First-principles data

| crystal | space group | case | method | result |
|---|---|---|---|---|
| SrS₂ (strontium disulfide) | C2/c, #15 | (010) surface plane, thickness t = 11.2 Å | HSE06 | VBM depth below vacuum 4.83 eV |
| Ir₃Ru | I4/mmm, #139 | Co on the Ru site (Co_Ru), 1 in every 8 substituted | r2SCAN | density of states within about 0.4 eV of the Fermi energy 0.847 states/eV per atom; electron spin polarization in an energy window around E_F -2.57 %; largest local spin magnetic moment μ_spin 1.977 μB |
| ordered AlP₀.₆As₀.₄ | Cm, #8 | (010) surface plane, thickness t = 7.8 Å | PBEsol+D3(BJ) | computed smallest direct gap 1.445 eV |
| NiFeMn₂Ge₂ | Amm2, #38 | - | SevenNet-0 (machine-learned potential) | mixing energy relative to MnFeGe and MnNiGe in the P63/mmc structure -16.23 meV per atom |
| ordered V₂Al₂.₅Ga₀.₅ | P-1, #2 | - | LDA | density of states within about 0.4 eV of the Fermi energy 0.521 states/eV per atom |
| Ti6Co5 | Cmmm | neutral Ti interstitial, 33-atom cell, Ti-rich | PBEsol | formation energy -0.19 eV |
| Zn₆CdO₇ | C2, #5 | N on the O site (N_O) (site 1 of 4), 7.14% N doping | HSE06 | computed maximum gap around the Fermi energy 1.516 eV; computed energy gap between occupied and unoccupied states 1.516 eV; net spin magnetization integrated over the cell 1 μB; largest local spin magnetic moment μ_spin 0.617 μB |
| A15 PtNb₃ | - | Mg on the Pt site (Mg_Pt), 1 in every 8 substituted | r2SCAN | unit-cell parameter a 5.181 Å; ⟨d⟩ from the doped site to its 12 NNs 2.900 Å; relative variation of the volume per atom 0.570 % |
| PtCoFe₄ | P2/m, #10 | - | r2SCAN | computed band gap 0.00 eV |
| YPd2Si | P63/mmc | (11-20) surface, 10.6 Å film | r2SCAN | E_surf 1.46 J m-2 |
| Ag₄ScY | Cmmm, #65 | (100) surface plane, thickness t = 5.1 Å | r2SCAN | E_surf 1.06 J m-2 |
| Sc2Cu4AlGa5 | Cmmm | - | mBEEF | computed band gap 0.00 eV |
| hexagonal lanthanum bromide | - | O on the Br site (O_Br), 16.7% O doping | WC | net spin magnetization integrated over the cell 0.997 μB; largest local spin magnetic moment μ_spin 0.371 μB |
| Cu2HgSnSe3S | Cm | - | MACE-MPA-0 (machine-learned potential) | average volume per atom 24.6 Å³ per atom |
| Co₂Y₇Te₂ | Imm2, #44 | - | r2SCAN | density of states within about 0.4 eV of the Fermi energy 0.853 states/eV per atom |
| Ca2Rh3As | R-3m | neutral Ca vacancy, 24-atom cell | SOGGA | density of states within about 0.4 eV of the Fermi energy 0.666 states/eV per atom |